Calculated properties

compound & system & theory & remark & result \\
\hline
polar orthorhombic ZrO2 (space group 29) with cation-site Sb at 12.5% and compensating O vacancies on 3.12% of the O sublattice & no applied stress, one quasirandom Zr28Sb4O62 supercell, single-domain homogeneous reversal by way of the T phase (P4_2/nmc) & HSE06 on r²SCAN+rVV10 geometries & - & calculated band-gap energy (at the transition state) 3.30 eV \\
zb-Al0.67Sc0.33N:Ge with Ge on 6.25% of cation sites and compensating cation vacancies on 2.08% & cell and ions relaxed to zero stress, single Al28Sc16Ge3N48 SQS cell & LDA & the same calculation in HSE06 missed its lab check & calculated band-gap energy (counting any defect levels) 1.88 eV \\
Pca21-phase HfO2 doped with 12.5% Y and 6.25% Ce (cation-site basis) and containing 3.12% compensating O vacancies (O-site basis) & zero stress, single Hf26Y4Ce2O62 SQS, homogeneous polarization switching via Pbcm, O ions crossing the cation planes & HSE06 on r²SCAN+rVV10 geometries & the polar phase is strongly distorted & calculated band-gap energy (at the transition state) 3.49 eV \\
wurtzite AlN with Hf on 6.25% of the cation sites and compensating vacancies on 2.08% of the cation sites & (0001) film at 0% biaxial strain, one quasi-random Al44Hf3N48 cell & LDA & the same calculation in HSE06 missed its lab check & calculated band-gap energy (counting any defect levels) 2.69 eV \\
(Zn, Ge)-codoped w-GaN with Zn on 4.17% and Ge on 4.17% of cation sites & cell and ions relaxed to zero stress, single Ga44Zn2Ge2N48 SQS cell & HSE06 & this method missed its lab check & calculated band-gap energy (counting any defect levels) 3.01 eV \\
anion-substituted WZ Al0.75Sc0.25N ([P] = 8.33% of anions) & zero stress, single Al36Sc12P4N44 SQS, homogeneous polarization switching via the nonpolar h-BN-like phase & HSE06 on r²SCAN+rVV10 geometries & - & calculated band-gap energy (at the transition state) 2.12 eV \\
wurtzite Al0.75Sc0.25N with 8.33% La on the cation sublattice & (0001) growth plane, -2% biaxial strain, disorder represented by a single quasi-random Al32Sc12La4N48 supercell & r2SCAN & the same calculation in HSE06 missed its lab check & calculated band-gap energy (counting any defect levels) 3.04 eV \\
layered hexagonal GaN alloyed with Ca and Zr (4.17% and 4.17% of the cation sublattice, respectively), flat layers imposed & cell and ions relaxed to zero stress, single Ga44Ca2Zr2N48 SQS cell & HSE06 on r²SCAN+rVV10 geometries & this method missed its lab check & calculated band-gap energy (counting any defect levels) 2.61 eV \\
Ba-doped monoclinic HfO2 (P21/c) with Ba on 3.12% of cation sites and charge-compensating vacancies on 1.56% of O sites & epitaxially strained to the (001) plane of the polar phase at -1% biaxial strain, in its own lowest-energy orientation, single Hf31BaO63 SQS & HSE06 on r²SCAN+rVV10 geometries & not checked against measurements & calculated band-gap energy (counting any defect levels) 5.73 eV \\
wurtzite AlN with Ca on 8.33% of the cation sites and Si on 8.33% of the cation sites & (0001) film at +3% biaxial strain, one quasi-random Al40Ca4Si4N48 cell & HSE06 on r²SCAN+rVV10 geometries & this method missed its lab check & calculated band-gap energy (counting any defect levels) 4.11 eV \\
(Mg, Ti)-codoped w-GaN with Mg on 4.17% and Ti on 4.17% of cation sites & cell and ions relaxed to zero stress, single Ga44Mg2Ti2N48 SQS cell & HSE06 & this method missed its lab check & calculated band-gap energy (counting any defect levels) 3.34 eV \\
polar orthorhombic ZrO2 (space group 29) with cation-site Al at 6.25% and compensating O vacancies on 1.56% of the O sublattice & Zr30Al2O63 SQS (one configuration), (001) film strained biaxially by 0%, collective polarization reversal with role reversal of polar and spacer layers & HSE06 on r²SCAN+rVV10 geometries & - & calculated band-gap energy (at the transition state) 5.11 eV \\